r2SCAN ΔSCF on r2SCAN+rVV10 geometries predicts that an N atom (in C3H12HfN3; bonded to 2 C and Hf) of the adsorbed product of the step N-Hf(NH2)(NEtMe)2* + NH3 → N-Hf(NH2)2(NEtMe)* + HNEtMe (earlier: Hf(NEtMe)4 binds at N-H and loses NEtMe as HNEtMe, then NH3 replaces the grafted group's NEtMe with NH2, releasing HNEtMe) on Si3N4(0001) (β phase, NH2: 6.0 nm⁻², NH: 6.0 nm⁻²) (0.67 nm⁻² coverage) (remark: its lab check passed, but had no case like this; the product may have lower forms) has a BE(N 1s) relative to E_vac of the surface prior to adsorption (single-line experimental calibration) of 401.43 eV, a N 1s core-level shift with respect to the substrate line of 1.01 eV, an initial-state contribution to the N 1s core-level shift relative to the substrate peak of 0.68 eV and a relaxation contribution to the N 1s chemical shift with respect to the substrate peak of 0.33 eV.